First-principles data

compound & space group & case & method & remark & result \\
\hline
TiAl3 & I4/mmm & H trapped at a vacancy of Al, the lowest of the inequivalent Al sites & PBEsol on rescaled r2SCAN geometries & not checked against measurements & log10 of the vacancies per host atom needed to trap half of the H (100 °C) -8.5; log10 of the vacancies per host atom needed to trap half of the H (400 °C) -5.3; log10 of the vacancies per host atom needed to trap half of the H (800 °C) -3.7 \\
bare rutile TiO2(110) & - & surface O atom (bonded to 2 Ti, and to Mo of the adsorbate; level with the adsorbate-free surface's top heavy atom; one of 2 alike) beside the adsorbed product of the step MoO2Cl2 → MoO2Cl* + Cl*, coverage 0.87 per nm² & r2SCAN on r2SCAN+rVV10 geometries & the product may have lower forms & Bader charge of O (ground state) -1.15 e; Bader charge of O (with the core hole, counting its charge) -0.76 e; range of the initial-state O 1s shifts over the like atoms (highest less lowest) 0.28 eV \\
wurtzite BeO & P63mc & Ga on Be's site, in the growth that favours it most, with chemical potentials relative to the elements of -0.17 eV for Ga and -2.59 eV for Be & r2SCAN with HSE06 band edges & not checked against measurements & formation energy with Fermi level at valence band top (charge +1) -2.79 eV; formation energy with Fermi level at valence band top (charge 0) 4.41 eV; formation energy with Fermi level at valence band top (charge -1) 11.37 eV; formation energy with Fermi level at valence band top (charge -2) 20.47 eV; formation energy with Fermi level in mid gap 2.00 eV \\
MoCl5 adsorbed on α-quartz SiO2(0001) with 9.7 geminal silanols per nm² & - & coverage 0.70 per nm², intact & RPBE-D3//r2SCAN+rVV10 & the same calculation in r2SCAN+rVV10 missed its lab check & adsorption energy (negative if bound) -0.64 eV \\
reaction Mo(CH2CHCH2)Cp(CO)2* → Mo(cyclo[CCHCHCHCH])(CH2CHCH2)(CO)2* + H* on Mo(110) precovered with 1.7 (Cp) per nm² & - & A = 1.75 nm² & optB88-vdW//rev-vdW-DF2 & the same calculation in rev-vdW-DF2 missed its lab check on clean surfaces' barriers; an adsorbed state may be short-lived & activation barrier from the adsorbed reactant 1.34 eV \\
a-InGaZnO (In:Ga:Zn = 1:4:1) & - & O atom (bonded to 2 Ga and 1 Zn; 2.90 Å from the defect) at interstitial H (charge +1; as a hydroxyl; nearest metals Ga at 2.4 Å, Ga at 2.6 Å, In at 2.6 Å, Ga at 2.8 Å and Ga at 2.9 Å) & HSE06 on r2SCAN geometries & such values missed their lab check; a learned potential made the glass; includes a lasting rearrangement of the glass & quadrupole coupling C_Q of ¹⁷O 4.75 MHz \\
cyclo[C(CH$_2$CH$_3$)(SiCl$_2$)CHCHCHCH](ad) → C2H5C5H4(ad) + SiCl$_2$(ad) step on the Si termination of IrSi(011) (unit cell with b < a < c) & - & - & rev-vdW-DF2 & - & C-Si distance in the transition state (breaking bond) 2.34 Å; magnitude of the transition state's imaginary frequency (rigid slab) 205 cm-1; net Bader charge on the adsorbate in the transition state -0.58 e; zero-point correction to the forward barrier -0.03 eV \\
S substituting for Sc at the metastable form of the coincidence interface of Al3Sc(111) with N-terminated wurtzite AlN(000-1) & - & substitutional solute on the Sc sublattice at 1.6 Å from the interfacial plane, 1.16 nm² per solute, 4:13 supercell matching, rotation 13.9°, in-plane strain in AlN of 3.2% and 3.2% & r2SCAN & not checked against measurements; an idealized interface, with no sites tried inside the AlN; the clean interface may be only metastable; the solute relaxes over 1 Å off that site & segregation energy from a substitutional site in bulk Al3Sc (negative if bound) -3.64 eV \\